First-principles data

MACE-MPA-0 (machine-learned potential) gives HfSn₃Si₂Ge₂O₁₆ in Pmm2 a formation energy of -2.19 eV/atom.

GGA-PBEsol predicts that a (010)-oriented surface of monoclinic Ga₂S₃ (6.6 Å thin film) has an ionization energy of 5.98 eV.

r²SCAN predicts that a (100)-oriented surface of orthorhombic RuB₂ (4.3 Å thin film) has a surface energy of 2.85 J/m2.

AM05 predicts that a neutral sulfur vacancy in Zr₂CS MAX phase (32-atom supercell, referenced to the pure elements) (remark: doubtful: it includes the strain energy of another functional's geometry) has a formation energy of 4.11 eV.

WC predicts that a film, in (001) orientation, of Hg (roughly 8 Å in thickness, outermost Hg sites occupied by Zn) (remark: doubtful) has a density of states within about 0.2 eV of the Fermi level of 0.282 states/eV per atom.

r²SCAN gives B1 ZnO a lattice constant a of 4.277 Å. Measurements on it find a = 4.275 Å (rocksalt, powder, 298 K, quenched to 1 bar, X-ray diffraction).

GGA-PBEsol predicts that a (100)-oriented surface of Ni₂InSb in Pmn2₁ (7.6 Å thin film) has a mean distance to the nearest neighbour of 2.526 Å, a distance between the film's outermost nuclei of 6.122 Å and a shortest distance between two atoms of 2.512 Å.

PBE+D3(BJ) predicts that a 2D form of HfZr₂VSe₈ in C2/m (1L) (remark: doubtful) has a density of states within about 0.2 eV of the Fermi level of 0.441 states/eV per atom and a largest spin moment on one atom of 1.215 μB.

HSE gives Pb₂HfTiO₆ in P4mm a calculated band gap of 3.55 eV.

PBE+D3(BJ) predicts that a 2D form of InPN₂ in P3m1 (2-layer-thick film) has a mean distance to the nearest neighbour of 1.812 Å, a height between the outermost atoms of 10.92 Å and a mean spacing of the layers of 7.186 Å.

GGA-PBEsol gives a neutral nickel-on-cobalt antisite defect in RuCoNiAl in F4̄3m (32-atom supercell) a density of states within about 0.4 eV of the Fermi level of 1.173 states/eV per atom, a spin polarisation near the Fermi level of -15.64 %, a net spin moment of the cell of 15.33 μB and a largest spin moment on one atom of 1.015 μB.

r²SCAN gives a neutral hafnium vacancy in ordered Hf₀.₂Zr₀.₈ in P6̄m2 (40-atom supercell, Hf-rich conditions) (remark: doubtful) a formation energy of 2.64 eV.

PET-OMAD-S (machine-learned potential) gives a (010)-oriented surface of ordered Zr₀.₅Ti₀.₅Ge in Amm2 (7.7 Å thin film) a surface energy of 1.64 J/m2.

PET-OMat-S (machine-learned potential) gives a (100)-oriented surface of PtNiAlAs in Pmn2₁ (5.6 Å thin film) a surface energy of 1.13 J/m2.

PET-MAD-S 1.6+D3(BJ) (machine-learned potential) predicts that Ga₆TeSe₃S₂ in Cm has a shear modulus (Hill average) of 19.28 GPa, a Young's modulus (Hill average) of 47.85 GPa and a Poisson's ratio (Hill average) of 0.241.

PBE+D3(BJ) gives a neutral sulfur-on-selenium antisite defect in Ga₄TeSeS₂ in R3m (32-atom supercell, referenced to the pure elements) a formation energy of -0.29 eV.